First-principles data

PBEsol run on FrK2H3 [P-3m1], (11-20) surface, 8.3 Å film finished: electron affinity (EA) = 0.94 eV